Q: What does transition-state theory on optB88-vdW//r2SCAN+rVV10 give for Mo(CO)6 adsorbed on a full inhibitor layer of butyl(dimethylamino)dimethylsilane (bound by SiMe2(nBu)(NMe2) + H* → SiC6H15* + C2H7N; 2.1 per nm²), less one molecule per cell, on amorphous SiO2 with 4.1 OH per 100 Å² of surface (1.45 nm² cell, gas at 10 Pa) (remark: not checked against measurements; one patch of a glass that a learned potential made; the slab has a lower form; with estimated vibrations)?
A: The log10 of the equilibrium site occupancy (fraction of sites) by the intact molecule at 250 °C, neglecting reactions is -6.0.